1. potassium tetrafluoronickelate(II) in I4/mmm, (001) surface plane, 19.4 Å film: HSE06 hybrid DFT (remark: not the ground state) mean distance to the nearest neighbour 2.203 Å, distance between the film's outermost nuclei 17.13 Å, shortest distance between two atoms 1.995 Å
2. Hf3Mg3Zr in P63/m: DFT (PBEsol) lowest optical phonon at the zone centre (negative if imaginary) 64.67 cm⁻¹
3. (110)-oriented CrMn4Nb5 surface in P4/mmm, 8.6 Å film: HSEsol density of states within about 0.2 eV of the Fermi level 0.589 states/eV per atom, spin polarisation near the Fermi level -23.46 %, largest spin moment on one atom 3.620 μB
4. NiAs-type palladium monotelluride, Hf dopant on a Pd site (Hf_Pd), 1 in 16: MS-PBEl (remark: doubtful: it includes the strain energy of another functional's geometry) substitution energy -0.22 eV
5. Bi3S2Sb3Te7 in P1, 2D sheet, 2 layers: HSE06+D3 theoretical band gap 0.98 eV
6. Pt2Ti, (010)-oriented slab, about 8 Å thick, with Pd for the outermost Pt: HSE06 hybrid DFT work function 4.19 eV
7. As2Cu2PSbSn2 in P1: PET-OMat-S (machine-learned potential) bulk modulus 58 GPa
8. CuNbSe2 in P63mc: HSE06 hybrid DFT (remark: doubtful) theoretical band gap 0.32 eV
9. SrMg4Ag2 in P42/mnm, (001) surface, 4.6 Å film: SCAN+rVV10 (remark: doubtful) work function 3.48 eV
10. NbMnRh6 in P4/mmm, W substituting for Nb, 1 in 4: DFT (PBEsol) density of states within about 0.4 eV of the Fermi level 0.913 states/eV per atom, spin polarisation near the Fermi level 25.35 %, net spin moment of the cell 11.85 μB, largest spin moment on one atom 3.216 μB
11. (110)-oriented Cu2In4Sr3 surface in C2/m, 8.6 Å film: r2SCAN meta-GGA mean distance to the nearest neighbour 2.860 Å, distance between the film's outermost nuclei 6.946 Å, shortest distance between two atoms 2.664 Å
12. Cd3S2Te2Zn in Pmm2, neutral missing S atom (v_S) (next to 4 Cd), 32-atom cell, from the pure elements: DFT-LDA (remark: doubtful: it includes the strain energy of another functional's geometry) defect formation energy 3.04 eV
13. HfScZn2 in P4/mmm: DFT (PBEsol) density of states within about 0.4 eV of the Fermi level 0.773 states/eV per atom
14. BiSb5Se6Te3 in Cm: rVV10 energy of formation -0.20 eV per atom
15. Cu2MgSi2Sr in P-3m1, neutral H in an interstitial position (H_i), 24-atom cell, from the pure elements: SevenNet-l3i5 (machine-learned potential) defect formation energy -0.41 eV
16. N8Se3TeZr8 in Imm2: PET-OMAD-S (machine-learned potential) volume 15.3 Å³ per atom
17. Cl2NbSe2 in P-1, 2D sheet, 1 layer: rev-vdW-DF2 mean electron mass 1.63 electron masses
18. RbHS in R3m, (11-20) surface, 12.9 Å film: r2SCAN meta-GGA surface energy 0.21 J/m²
19. PtGaSi in F-43m, neutral Si-on-Ga antisite, 48-atom cell: r²SCAN+SOC (remark: doubtful) density of states within about 0.4 eV of the Fermi level 0.327 states/eV per atom
20. (100)-oriented PtTi2 surface in I4/mmm, 9.4 Å film: r²SCAN+SOC work function 3.76 eV
21. MoS6Te4W4 in Cm, 2D sheet, 1 layer: HISS+SOC theoretical band gap 1.57 eV
22. GeMg2SiSr2 in P4mm, Zn dopant on a Mg site (Zn_Mg), 1 in 8: HSE06 hybrid DFT substitution energy 0.32 eV
23. AuInSn in P42/mmc, Mg dopant on a Sn site (Mg_Sn), 1 in 8: DFT (PBEsol) density of states within about 0.4 eV of the Fermi level 0.361 states/eV per atom
24. Au3O4 in P21/c: DFT-LDA density of states within about 0.4 eV of the Fermi level 0.388 states/eV per atom
25. HNbS2 in R3m, 2D sheet, 1 layer: r²SCAN+D3(BJ) theoretical band gap 2.61 eV
26. NaCdSbS3 in C2/c, (001) surface, 16.5 Å film: HSE06 hybrid DFT theoretical smallest direct gap 2.934 eV
27. InGaTe2, Zn substituting for In in a sheet, 1 in 9: vdW-DF-cx (remark: doubtful: it includes the strain energy of another functional's geometry) substitution energy 0.91 eV
28. AlAs2B in P1, neutral antisite Al on the B sublattice (Al_B) (site 1 of 3), 24-atom cell: TASK theoretical widest gap near the Fermi level 1.387 eV, theoretical gap between filled and empty levels 1.387 eV
29. Al3As4S16Sc in I-4: DFT (PBEsol) highest zone-centre vibration of the computed cell 470.7 cm⁻¹
30. Hf2ZrNbN4 in P-6m2, W substituting for Zr, 1 in 4: HSEsol density of states within about 0.4 eV of the Fermi level 0.280 states/eV per atom
31. (100)-oriented LaMg2Zn4 surface in I4/mmm, 6.9 Å film: DFT (PBEsol) work function 4.08 eV
32. (010)-oriented NiPd2 surface in Immm, 9.2 Å film: HSE06 hybrid DFT (remark: doubtful: the cells may be in different spin or electronic states, so their differences needn't come from the stated change) net moment 0.56 μB per atom